1. Mn_2 on TiN(111) whose next N layer is fully replaced by NH, most stable three-dimensional or standing geometry: r²SCAN+rVV10 (remark: an idealized termination) shortest Mn-Mn distance in the cluster 2.55 Å, minimum distance to surface N atoms 2.04 Å, sum of the Bader charges of the cluster atoms 0.87 e, μ$_{spin}$(cluster), Hirshfeld 0.2 Bohr magnetons, binding energy of the cluster to the surface, relative to the free cluster in the same frozen geometry (positive if bound) 2.82 eV
2. a 4-atom Mn cluster on graphene, lowest heaped or upright form: r²SCAN+rVV10 shortest Mn-Mn distance in the cluster 2.53 Å, minimum distance to surface C atoms 2.34 Å, sum of the Bader charges of the cluster atoms 1.08 e, μ$_{spin}$(cluster), Hirshfeld 1.2 Bohr magnetons, binding energy of the cluster to the surface, relative to the free cluster in the same frozen geometry (positive if bound) 1.01 eV